Simulation summary

We ran PBEsol ΔSCF on r²SCAN geometries on a Cd_Ga-Be_i pair in wurtzite gallium(III) nitride [#186] (charge +1, atom: Be with 3 N at 1.60 to 1.67 Å and 5 Ga at 2.22 to 2.55 Å, part of the defect) (remark: such values missed their lab check, which had only other elements) and found that its Be 1s binding energy minus that of beryllium substituting for gallium in charge state -1 is 1.89 eV. We ran HSE06 ΔSCF on r²SCAN geometries on a Be_Ga-Ga_As pair in cubic gallium(III) arsenide (charge -1, atom: Be with 3 As at 2.21 Å, part of the defect) (remark: such values missed their lab check, which had only other elements; one k-point can split like atoms by about 0.3 eV) and found that its Be 1s binding energy minus that of beryllium substituting for gallium in charge state -1 is 0.57 eV.